CuGa₂PSeS (space group No. 20) by TM -> energy of mixing from CuGa2PSe2 and CuGa2PS2 in the I-4m2 structure -0.965 meV/atom